First-principles data

DFT-HSE06 run on m-hafnium oxide, pair made of a hafnium vacancy and titanium at the hafnium position (V(Hf)–Ti(Hf)) (remark: the host may rearrange around Ti_Hf–v_Hf(0); Ti_Hf–v_Hf can rearrange into a lower defect; the host may rearrange around v_Hf(0)) finished: pairing energy (positive means attraction) for (Ti(Hf)-V(Hf))× from Ti(Hf)× + V(Hf)× = 0.43 eV
r2SCAN+rVV10 with HSE06 band edges run on Ag2HgSnTeSe3 (Cm), Te vacancy, in the growth that favours it most (remark: further charges may be stable) finished: formation energy with the Fermi level at midgap = 1.31 eV
DFT-r2SCAN run on cubic zinc selenide, pair made of lithium at the zinc position and lithium at the zinc position (Li(Zn)–Li(Zn)) finished: lowest energy found at a separation of 5.67 Å relative to the nearest-neighbor pair (charge state -2) = -0.15 eV
r2SCAN+rVV10 with HSE06 band edges run on YAuS2 (R-3m), Cr on Y's site, in the growth that favours it most finished: formation energy with the Fermi level at midgap = 0.50 eV
DFT-r2SCAN run on BiMgO5As (No. 2), (01-1)-oriented surface, terminated by O over O finished: shift of the outer O atoms toward the vacuum, relative to the slab midplane = -0.09 Å
r2SCAN with HSE06 band edges run on Mg6SeS5 (No. 12), nitrogen at the sulfur position (N(S)), 4g (0, 0.33, 0), in the defect's most favourable growth limit finished: formation energy (charge +1, Fermi level at VBM) = 2.20 eV, formation energy (charge 0, Fermi level at VBM) = 2.28 eV, formation energy (charge -1, Fermi level at VBM) = 2.78 eV
DFT-r2SCAN run on hexagonal Mn3Ge (No. 194), isolated Cu solute atom (remark: it replaces Ge; with a chemical potential of -0.48 eV for the replaced atom) finished: enthalpy of solution from the pure element = 0.15 eV
DFT-r2SCAN run on Ti2Pr2O5S2 (No. 139), (001)-oriented surface, terminated by S over Pr (remark: 4f levels left out) finished: calculated surface electronic gap = 1.23 eV
DFT-HSE06 run on Sn2As2Te5 (No. 164) finished: calculated 1L band gap = 0.41 eV
DFT-HSE06 run on calcium gallate (No. 33), lanthanum at the calcium position (La(Ca)), position 4a, x/a = 0.11, y/b = 0.0, z/c = 0 finished: transition level ε(+/0) measured from the VBM = 4.83 eV, donor ionization energy (+/0) = 0.04 eV
DFT-r2SCAN run on SrAl2O7B2 (No. 167), neutral strontium vacancy (V(Sr)), Sr-rich finished: E_form = 11.57 eV
DFT-r2SCAN run on Al4Zn2Ca3 (No. 12), (100)-oriented surface, terminated by Al over Al finished: vacuum work function = 3.72 eV